DFT results

BaSrS6 (space group Pc, No. 7), (2+2) SL; PET-MAD-S 1.6 (machine-learned potential); E_f: -1.28 eV per atom
AgSbSe (space group Pnma); r²SCAN; E_f: -0.13 eV per atom
LaLuV2O8 (space group I-4m2, No. 119), (1+1) SL; r²SCAN; theoretical density: 5.375 g/cc; mean NN distance: 1.823 angstrom; length of lattice vector a: 7.251 angstrom; c-axis length: 6.389 angstrom; avg. distance from La to its 8 NNs: 2.467 angstrom; avg. distance from Lu to its 8 NNs: 2.375 angstrom
Ba8PbGeP2 (space group P4/mmm), 1 + 1 superlattice; PET-OMat-S (machine-learned potential); VRH shear modulus G: 7.29 GPa; isotropic Young's modulus in the Voigt–Reuss–Hill (VRH) scheme: 19.73 GPa; C11: 31.47 GPa; C12: 24.50 GPa; C13: 10.80 GPa; C33: 47.23 GPa